DFT results

Compound; Symmetry; Theory; Result
Li₄MgAu; No. 191; DFT-r2SCAN; ρ(300 K) 15.7 μΩ-cm
In₃S(101̄4) slab; No. 166; r²SCAN+rVV10; vacuum work function 3.89 eV